Computed values

AgNiCaGe(100) surface (P4/nmm), 5.9 Å thick film by r²SCAN => work function 3.19 eV